ordered HgTe0.8Se0.2 (R3m) by HSE06 hybrid DFT => calculated band gap 0.00 eV
KPtPb4 (Immm) by r2SCAN meta-GGA => spin polarisation of the current, negative for the minority spin 0.00 %, lowest plasma frequency of any direction 0.50 eV, highest plasma frequency of any direction 4.23 eV, resistivity times mean free path 45.0 10⁻¹⁶ Ω m², resistivity times mean free path, along the best axis 16.4 10⁻¹⁶ Ω m², resistivity times mean free path, along the worst axis 945.3 10⁻¹⁶ Ω m²